Computed values

tetragonal Ga2PtRhCa [I-4m2] | DFT-r2SCAN | Pt-site Vzz: 11.9 ×10²¹ V/m² | Pt quadrupolar asymmetry parameter ηQ: 0.00 | Ga quadrupolar asymmetry parameter ηQ: 0.09
tetragonal HgTlI [P4/nmm] | r2SCAN+rVV10 | Tl-site Vzz: -2.56 ×10²¹ V/m² | Hg-site Vzz: 4.04 ×10²¹ V/m² | Hg quadrupolar asymmetry parameter ηQ: 0.00 | absolute value of eQV_zz/h at the mercury nucleus: 37.8 MHz | highest Hg NQR frequency: 18.9 MHz
Sc4Rh2Pt [R-3m] | DFT-r2SCAN | Pt-site Vzz: -1.69 ×10²¹ V/m² | Pt quadrupolar asymmetry parameter ηQ: 0.00
tetragonal PtPd4Ba2Sb3 [P-4m2] | DFT-r2SCAN | Pt-site Vzz: 7.09 ×10²¹ V/m² | Pt quadrupolar asymmetry parameter ηQ: 0.00
tetragonal SnAuCu [I4/mmm] | DFT-r2SCAN | Au-site Vzz: -7.33 ×10²¹ V/m² | Au quadrupolar asymmetry parameter ηQ: 0.00
triclinic NbLi2O3 [P-1] | DFT-r2SCAN | Nb-site Vzz: -2.75 ×10²¹ V/m² | Nb quadrupolar asymmetry parameter ηQ: 0.65 | absolute value of eQV_zz/h at the niobium nucleus: 21.3 MHz | highest Nb NQR frequency: 3.43 MHz
trigonal Bi2AuRh [P-3m1] | DFT-r2SCAN | Rh-site Vzz: -0.79 ×10²¹ V/m² | Au-site Vzz: -22.3 ×10²¹ V/m² | Au quadrupolar asymmetry parameter ηQ: 0.00 | absolute value of eQV_zz/h at the gold nucleus: 294 MHz | highest Au NQR frequency: 147 MHz
orthorhombic AlIrCe [Pnma] | DFT-r2SCAN | Ir-site Vzz: 41.7 ×10²¹ V/m² | Ir quadrupolar asymmetry parameter ηQ: 0.03 | absolute value of eQV_zz/h at the iridium nucleus: 823 MHz | highest Ir NQR frequency: 411 MHz
trigonal AuPd6La2 [P-3m1] | DFT-r2SCAN | Au-site Vzz: -20.7 ×10²¹ V/m² | Au quadrupolar asymmetry parameter ηQ: 0.00 | absolute value of eQV_zz/h at the gold nucleus: 274 MHz | highest Au NQR frequency: 137 MHz
monoclinic IrCuF6 [C2/c] | r2SCAN+U | Ir-site Vzz: -33.9 ×10²¹ V/m² | Ir quadrupolar asymmetry parameter ηQ: 0.10
tetragonal IrRhCsSb2 [I-4m2] | r2SCAN+rVV10 | Ir-site Vzz: 10.7 ×10²¹ V/m² | Ir quadrupolar asymmetry parameter ηQ: 0.00 | absolute value of eQV_zz/h at the iridium nucleus: 211 MHz | highest Ir NQR frequency: 105 MHz
Cs3LiIrO4 [C2/c] | DFT-r2SCAN | Ir-site Vzz: 51.6 ×10²¹ V/m² | Ir quadrupolar asymmetry parameter ηQ: 0.12
tetragonal Pt4NiLa2Si3 [P-4m2] | DFT-r2SCAN | Ni-site Vzz: 0.21 ×10²¹ V/m²
orthorhombic SnAu2S3 [Cmc2_1] | r2SCAN+rVV10 | Au-site Vzz: -47.9 ×10²¹ V/m² | Au quadrupolar asymmetry parameter ηQ: 0.29 | absolute value of eQV_zz/h at the gold nucleus: 633 MHz | highest Au NQR frequency: 321 MHz
CoPtGe2 [Pmc21] | DFT-r2SCAN | Pt-site Vzz: 13.7 ×10²¹ V/m² | Pt quadrupolar asymmetry parameter ηQ: 0.36
rhombohedral OsKBr6 [R-3m] | r2SCAN+rVV10 | Os-site Vzz: 2.99 ×10²¹ V/m² | Os quadrupolar asymmetry parameter ηQ: 0.00